Calculations on the gas-phase dissociation Ru(MeCp)(dmpd) → Ru(dmpd) + MeCp (dmpd: 2,4-dimethylpentadienyl) with r2SCAN-D4//ωB97X-D3(BJ) (remark: not checked against measurements) yield a BDE(0 K) of 5.16 eV.
With ωB97M-V//ωB97X-D3(BJ), we obtain for the gas-phase dissociative ionization e⁻ + HfCl3(OSiMe3) → HfCl3 + OSiMe3⁺ (rearranged) + 2 e⁻ (remark: not checked against measurements) a thermochemical threshold at 0 K of 12.13 eV.
Calculations on wurtzite-type AlN with boron substituted on 16.7% and gadolinium on 16.7% of the cation sites (fully relaxed, single Al32B8Gd8N48 SQS) with DFT (PBEsol) (remark: the same calculation in r2SCAN+rVV10 missed its lab check) yield a kt2 (electromechanical coupling) of 8.8 %.
With DFT (r2SCAN), we obtain for wurtzite GaN alloyed with Sc at 16.7% of the cation sites ((0001) film, in-plane biaxial strain +2%, a single quasi-random Ga40Sc8N48 configuration) (remark: not checked against measurements) an a-axis length of 3.307 Å and a lattice constant c of 5.131 Å.
Calculations on hydroxylated α-Al2O3(0001) (15.3 bridging OH per nm²) with adsorbed GeBr4 (undissociated, 0.73 molecules/nm²) with r2SCAN+rVV10 yield a closest H···Br hydrogen-bonding contact, surface O-H as donor of 2.64 Å and a maximum change in Br–Ge bond length upon adsorption of 0.010 Å.
With r2SCAN with HSE06 band edges, we obtain for P at the Al position in CuAu-ordered GaAlAs2 [P-4m2] (chemically ordered alloy, elemental reservoirs (Δμ_i = 0 for all species)) (remark: not checked against measurements) a defect formation energy with E_F halfway between the VBM and CBM of 3.06 eV and a most stable charge state with the Fermi level at midgap of 1 e.
Calculations on scandium-doped bulk AlN in the graphite-like hexagonal phase (sheets held planar, 25% doping on a cation basis, dopants filling neighboring sheets one by one) (no external stress, supercell composition Al36Sc12N48) with r2SCAN+rVV10 yield an effective coordination number of Sc of 4.5, a d_mean(Sc), bond length of 2.034 Å, an effective coordination number of Al of 4.8, a d_mean(Al), bond length of 1.999 Å, an effective coordination number of N of 4.8 and a d_mean(N), bond length of 2.007 Å.
With optB88-vdW//rev-vdW-DF2, we obtain for AlH3(N(CH3)3) adsorbed on Ir(111) precovered with 11.6 F per nm² (supercell area of 1.03 nm²) (remark: the same calculation in rev-vdW-DF2 missed its lab check on clean surfaces; it may split as it lands) an adsorption energy E_ads (negative = bound) of -6.62 eV.
With harmonic transition-state theory on RPBE//rev-vdW-DF2, we obtain for the reaction NCCN* → 2 CN* on Ru(0001) a lg(k_fwd/s⁻¹) at 200 °C of 4.6, a lg(k_fwd/s⁻¹) at 300 °C of 6.0, a lg(k_fwd/s⁻¹) at 400 °C of 7.0 and a log10 of the reverse reaction rate per site in s⁻¹ at unit coverages and 300 °C of -2.3.
Calculations on the reaction Rh(Cp)* → Rh* + (Cp)* on Si-terminated MnP-type RhSi(011) (axes b < a < c) with optB88-vdW//rev-vdW-DF2 (remark: the same calculation in rev-vdW-DF2 missed its lab check; DFT didn't follow the whole path) yield a forward barrier E_a,fwd, referenced to the adsorbed reactant of 1.71 eV.
With rev-vdW-DF2, we obtain for the decomposition of chemisorbed or physisorbed CH3N(C)CH2CH2NC to surface-bound CH3N(C)CH2CHNC and H on Al/Co-terminated CoAl(110) a length of the breaking C-H bond in the transition state of 1.72 Å, an abs(ν_imag) at the TS, rigid slab of 918 cm⁻¹, a Q_ads^TS (Bader, net) of -1.38 e and a zero-point energy correction to the forward activation energy of -0.25 eV.
With ωB97M-V//ωB97X-D3(BJ), we obtain for the gas-phase dissociative electron attachment e⁻ + Rh(EtCp)(cod) → Rh(cod)⁻ + EtCp (cod: 1,5-cyclooctadiene) (remark: not checked against measurements; a ground state's spin is unsure) a thermochemical threshold at 0 K of 3.93 eV.